compound  symmetry  functional  bulk elastic modulus [GPa]
Tb2Ge2O7  P41212  r²SCAN+rVV10  153
NaTi5O4  P63/mmc  r²SCAN+rVV10  170
K2TlBiSe3  #198  r²SCAN+rVV10  17
HfGe2  P6222  r²SCAN+rVV10  130
Mg2CdZn2Te5  #119  r²SCAN+rVV10  44
Ta2HgC  #194  r²SCAN+rVV10  205
AlHSiO4  P2/m  DFT (r2SCAN)  264
NiGeSi2P4  #121  DFT (r2SCAN)  107